Computed values

| Crystal | System | Functional | Nearest-neighbor distance from the molecule's I to inhibitor H [Å] | z(Ti, precursor) − z(top heavy atom, undisturbed layer) [Å] | net Bader charge on the adsorbed molecule [e] |
|---|---|---|---|---|---|
| bare Cu(111) | TiI4 adsorbed on a full inhibitor layer of butanethiol (bound by BuSH → C4H9S* + ½ H2; 6.1 per nm²), less one molecule per cell,, 1.48 nm² cell | r2SCAN+rVV10 | 3.12 | 2.0 | -0.32 |